Cu2TeSe6 in P-31m, trigonal was studied in r2SCAN, where its modulus of rigidity (Hill average) equals 22.68 GPa, its modulus of elasticity (Hill average) equals 61.66 GPa, its elastic stiffness constant C11 equals 110.4 GPa, its elastic stiffness constant C12 equals 49.43 GPa, its elastic stiffness constant C13 equals 60.55 GPa and its elastic stiffness constant C33 equals 96.66 GPa.
Within MS1, Ti4MgSiC2 in P-6m2 is found to have an atomic volume of 14.2 Å^3/atom.